Simulation summary

DFT-PBEsol predicts that a Cl atom occupying a Se lattice site (site 2 of 2) in Sn6Sb2TeSe3 [P-1] (1 in 9) (remark: doubtful) has a substitution energy of -0.6 eV.
DFT-PBEsol gives a Ti atom occupying a Sc lattice site in YScRhNi [F-43m] (1 in 8) a substitution energy of 0.7 eV.
DFT-PBEsol predicts that a Cu atom occupying a Pt lattice site in Pt3In2 [P63/mmc] (1 in 24) has a substitution energy of 0.6 eV.
DFT-r2SCAN predicts that an Au atom occupying a Pb lattice site (3-fold site) in tetragonal red lead (1 in 12) has a substitution energy of 4.0 eV.
MACE-MPA-0 (machine-learned potential) predicts that a Ga atom occupying a Zn lattice site in Sr2ZnO3 [C2/c] (1 in 4) has a substitution energy of -0.6 eV.
DFT-HSE06 gives a Ge atom occupying a Ga lattice site in NbPt9Ga2 [P4/mmm] (1 in 4) a substitution energy of 0.9 eV.
DFT-PBEsol predicts that a Pb atom occupying an Ir lattice site in iridium(III) sulfide (Ir2S3) [Pbcn] (1 in 16) has a substitution energy of 2.4 eV.
PET-MAD-S 1.6 (machine-learned potential) gives an As atom occupying a S lattice site (site 2 of 5) in Pb8S5Se3 [Pm] (1 in 10) a substitution energy of 1.4 eV.
MACE-MPA-0 (machine-learned potential) predicts that an As atom occupying a Si lattice site in tau4-FeAl3Si2 [Pbcn] (1 in 8) has a substitution energy of 0.2 eV.
MACE-MPA-0 (machine-learned potential) gives a Ru atom occupying a Sn lattice site in ilmenite-type calcium stannate (1 in 8) a substitution energy of 2.9 eV.
DFT-r2SCAN gives a W atom occupying a Zr lattice site in ZrIr2Pd [P4/mmm] (1 in 8) a substitution energy of 2.2 eV.
MS-PBEl gives a F atom occupying a S lattice site (next to 1 Mo and 2 W) in WMoS2Se2 [Pmm2] (1 in 8) (remark: doubtful: it includes the strain energy of another functional's geometry) a substitution energy of -0.1 eV.
DFT-r2SCAN gives a Cu atom occupying a Cr lattice site in C15 NbCr2 (1 in 16) a substitution energy of 0.4 eV.
DFT-r2SCAN gives an In atom occupying a Ta lattice site (3-fold site) in hexagonal perovskite Ba5Ta4O15 (1 in 4) a substitution energy of 9.4 eV.
DFT-HSE06 gives a Cd atom occupying a Mg lattice site (site 1 of 3) in Mg3Zr2Ga3 [Pmmm] (1 in 12) a substitution energy of -0.1 eV.
MACE-MPA-0 (machine-learned potential) gives a Zn atom occupying an Al lattice site (site 2 of 2) in Al2PSb [Pmc21] (1 in 16) a substitution energy of 0.3 eV.